Calculated properties

Formula	Case	Method	Remark	C_Q(¹⁷O) [MHz]
amorphous InGaZnO4 of low density (5.53 g/cm³)	O atom (bonded to 1 In, 2 Ga and 1 Zn; to 1 In, 1 Ga and 1 Zn without the defect; 2.29 Å from the defect) at interstitial H (charge -1; as a hydroxyl; nearest metals Ga at 2.4 Å, Zn at 2.5 Å, Ga at 2.7 Å, In at 2.9 Å and Zn at 3.0 Å)	LAK on r2SCAN geometries	such values missed their lab check; a learned potential made the glass; metals trap two of the electrons, and in HSE06 such forms are almost never as stable as charge +1; includes a lasting rearrangement of the glass	-4.05
amorphous In-Ga-O with In:Ga = 3:1	O atom (bonded to 4 In; 3.59 Å from the defect) at interstitial H (charge -1; as a hydroxyl; nearest metals In at 2.7 Å, In at 2.7 Å, In at 2.7 Å, In at 2.8 Å and In at 2.9 Å)	LAK on r2SCAN geometries	such values missed their lab check; a learned potential made the glass; it may ionize in a larger cell; metals trap two of the electrons, and in HSE06 such forms are almost never as stable as charge +1	4.24